DFT results

[r2SCAN] amorphous phase of In-Ga-Zn-O with 3:2:1 cation stoichiometry, Zn atom (bonded to 4 O at 1.94 to 2.04 Å), defect-free, quenched sample 3 (remark: such values missed their lab check; a learned potential made the glass): C_Q (e²qQ/h) of ⁶⁷Zn = 9.1 MHz, electric field gradient asymmetry parameter = 0.81
[r2SCAN] amorphous In-Zn mixed oxide with a molar In-to-Zn ratio of 1:5, O atom (bonded to 4 Zn; 2.95 Å from the defect) at an O vacancy holding one H (charge +1; as H on metal; the missing O was bonded to 2 In and 2 Zn; nearest metals Zn at 1.9 Å, In at 2.2 Å, In at 2.4 Å, Zn at 2.7 Å and Zn at 3.6 Å) (remark: not checked against measurements; a learned potential made the glass; without the cell's charged background, about 0.2 eV higher per unit of positive charge; with the core hole its sign may differ): initial-state chemical shift of the O 1s binding energy from its mean in the defect-free film = 0.08 eV, defect-induced initial-state shift in the O 1s binding energy of the same atom = 0.05 eV
[rev-vdW-DF2] Pt adatom on freestanding monolayer 1T-SnSe2: stable charge state at midgap Fermi level = 0.00 e
[PBEsol ΔSCF on r2SCAN+rVV10 geometries] α-cristobalite SiO2(101) with 4.9 single silanols per nm², C atom (in a molecule with no bond to the surface; bonded to 3 H and N) of intact adsorbed MeNHNH2, coverage 0.61 per nm² (remark: not checked against measurements): core-level C 1s binding-energy shift (relative to C bonded to 3 H and N in gaseous MeNHNH2) = 0.27 eV